Computed values

Within r2SCAN meta-GGA, MgNi2Cu3 (space group P6/mmm) is found to have a shear modulus of 65.3 GPa, a modulus of elasticity of 169 GPa, a Poisson's ratio ν of 0.29, a mass density of 7.08 g/cm3, a bulk modulus B of 137 GPa and a universal anisotropic index of 0.15. LaFe2PN (space group Cmcm) was studied in r2SCAN meta-GGA, where its shear modulus equals 79.0 GPa, its modulus of elasticity equals 198 GPa, its Poisson's ratio ν equals 0.25, its mass density equals 6.77 g/cm3, its bulk modulus B equals 130 GPa and its universal anisotropic index equals 0.33. Hf2CuGe4 (space group Cmcm) was studied in r2SCAN meta-GGA, where its shear modulus equals 79.5 GPa, its modulus of elasticity equals 197 GPa, its Poisson's ratio ν equals 0.24, its mass density equals 10 g/cm3, its bulk modulus B equals 126 GPa and its universal anisotropic index equals 0.25. Within r2SCAN meta-GGA, NiSnSe (space group P213) is found to have a shear modulus of 54.7 GPa, a modulus of elasticity of 138 GPa, a Poisson's ratio ν of 0.27, a mass density of 7.65 g/cm3, a bulk modulus B of 98.2 GPa and a universal anisotropic index of 0.13. CoNi8Cu2 (space group C2/m) was studied in r2SCAN meta-GGA, where its shear modulus equals 92.9 GPa, its modulus of elasticity equals 242 GPa, its Poisson's ratio ν equals 0.31, its mass density equals 9.26 g/cm3, its bulk modulus B equals 207 GPa and its universal anisotropic index equals 1.1. Experimentally, CaGe4O9 (hexagonal) has a density of 4.61 g/cm³. Within r2SCAN meta-GGA, CaGe4O9 (space group C2) is found to have a shear modulus of 55.2 GPa, a modulus of elasticity of 145 GPa, a Poisson's ratio ν of 0.31, a mass density of 4.65 g/cm3, a bulk modulus B of 123 GPa and a universal anisotropic index of 0.65. In experiments on YSb (Fm-3m), the density is 5.97 g/cm³ (298 K) and the bulk modulus is 66 GPa (NaCl type). B1 YSb was studied in r²SCAN+rVV10, where its shear modulus equals 41.3 GPa, its modulus of elasticity equals 102 GPa, its Poisson's ratio ν equals 0.24, its mass density equals 5.92 g/cm3, its bulk modulus B equals 65.9 GPa and its universal anisotropic index equals 1.1. Within r²SCAN+U+rVV10, MnSeO4·5H2O (space group P-1) is found to have a shear modulus of 15.1 GPa, a modulus of elasticity of 39.6 GPa, a Poisson's ratio ν of 0.31, a mass density of 2.49 g/cm3, a bulk modulus B of 34.0 GPa and a universal anisotropic index of 0.51.